Calculated properties

Calculations on a complex of a F dopant on an O site and a F dopant on an O site in monoclinic zirconium oxide (charge +1, spin 1/2, on the O site with 3 Zr at a mean 2.09 Å and the O site with 3 Zr at a mean 2.09 Å, about C1 symmetry, nucleus: Zr with 7 O at 2.07 to 2.30 Å, 3.33 Å from the atom with the most spin) with HSE06 hybrid DFT (remark: hardly checked against measurements for such a metal; much of the isotropic part may be the PAW potential's error; the isotropic part is numerically unsure by about 3 MHz; the orbital term is left out, and may be large; the isotropic part lacks core polarization) yield a principal ⁹¹Zr hyperfine value (smallest in size) of 6.85 MHz, a principal ⁹¹Zr hyperfine value (middle in size) of 9.43 MHz and a principal ⁹¹Zr hyperfine value (largest in size) of 11.6 MHz.